Computed values

Crystal; Symmetry; System; Functional; Remark; Result; expt.
Bi2 Br6 La7; Fm-3m; -; HSEsol; -; magnetic moment per atom 0.0 μB/atom; -
Ru1 Se2; P21/m; -; r²SCAN+rVV10; -; calculated minimum direct energy gap 0.41 eV; -
Mg3 Mn1 N4 Sc1; I-4m2; -; r2SCAN meta-GGA; -; "density 2.96 g/cc; energy relative to competing phases 272 meV atom⁻¹; cohesive energy per atom 4.39 eV atom⁻¹"; -
Ag4 Cr1 Pd5; R-3m; -; r2SCAN meta-GGA; -; incompressibility 141 GPa; -
Ge1 Mo1 O6 Ti1; P-421m; -; r²SCAN+U; the magnetic order is undecided; magnetic moment per atom 0.2 μB/atom; -
Nb1 O2; Pnma; -; r2SCAN meta-GGA; -; formation enthalpy -2.6 eV atom⁻¹; Nb1 O2 (I): formation enthalpy = -794.96 kJ/mol (single crystal, 298.15 K, oxygen bomb calorimetry)
Ac1 La2 Mn1 O3 P1 Te1; P4/nmm; transition: Néel; HSE06 fit to orders; -; "mean-field Néel temperature T_N from HSE06 energy mapping 1165 K; Curie–Weiss temperature ΘCW from a spin-model fit to HSE06 energies of magnetic orders -2172 K; spin-wave bandwidth (HSE06, total-energy mapping) 120 meV; magnon velocity from HSE06 energy mapping 33.3 km s⁻¹"; -
Al2 C1 Nb3; P4132; -; r2SCAN meta-GGA; -; "shear modulus of elasticity 124 GPa; Young's modulus (Y) 307 GPa"; -
In2GeSe2; Pnma; -; r²SCAN+rVV10; -; atomic volume 29 A^3/atom; -
Mo1 O6 Sb1 Sc1; P21; -; r²SCAN+rVV10; -; atomic volume 11 A^3/atom; -
Bi1 Fe1 O3(10-10) surface; P63cm; -; r²SCAN+rVV10; -; E_surf 0.5 J m-2; -
BiVTcO6; P1; (100) surface; r2SCAN meta-GGA; may be polar; E_surf 0.7 J m-2; -
Mo1 Ni1 O3; Cmcm; -; r²SCAN+U; -; magnetic moment per atom 0.0 μB/atom; -
Au1 Bi1 Ca1 Ce1 O6(111) surface; Pm; -; r2SCAN meta-GGA; may be polar; E_surf 1.0 J m-2; -
KBe4P3; P4/mmm; -; r2SCAN meta-GGA; -; incompressibility 56 GPa; -
Mg1 O3 Si1; Pmma; -; r2SCAN meta-GGA; -; formation enthalpy -3.0 eV atom⁻¹; Mg1 O3 Si1 (enstatite, Pbca): formation enthalpy = -1549 kJ/mol (298 K)
Mn1 Ru2 Ta1; Fm-3m; -; r2SCAN meta-GGA; -; "maximum atomic magnetic moment μ_max 3.83 μ_B; μ0M 0.00 T; absolute DOS spin polarization at EF 0.00 %; magnetic energy difference ΔE = E_other − EFM (lowest-energy other order) -6 meV per magnetic atom"; -
Al2 Hf3 N5; C2/m; -; r2SCAN meta-GGA; -; "density 10.50 g/cc; energy relative to competing phases 293 meV atom⁻¹; cohesive energy per atom 6.53 eV atom⁻¹; total density of states (TDOS) at EF 0.24 per eV per atom"; -
LiCa4Ni3N4; Pccm; -; DFT (PBEsol); the magnetic order is undecided; magnetic moment per atom 0.0 μB/atom; -
La2 S1 Sn1(10-14) surface; R-3m; -; r²SCAN+rVV10; -; work function 3.6 eV; -
Au2 N1 V1; P3m1; -; r2SCAN meta-GGA; -; formation enthalpy -0.5 eV atom⁻¹; -
Cr4CH2(111) surface; Pbam; -; r2SCAN meta-GGA; -; E_surf 1.8 J m-2; -
Al2 Ga1 O12 V3; I-4; -; HSE06 hybrid DFT; -; formation enthalpy -2.6 eV atom⁻¹; -
FeNi3Al4; Im-3m; -; r2SCAN meta-GGA; -; incompressibility 166 GPa; -